First-principles data

When CoPdP in P4/nmm is calculated with DFT-PBEsol, the formation energy is -0.69 eV/atom.
When Ga4P3Sb in P3m1 is calculated with WC, the volume is 22.5 Å³/atom.
When V2IrCu in P4/mmm is calculated with DFT (LDA), the volume is 12.7 Å³/atom.
When Ag8CuNi in Cmmm (-3% biaxial strain in the (001) plane) is calculated with DFT-PBEsol (remark: doubtful), the energy relative to the unstrained cell is 13.65 meV/atom.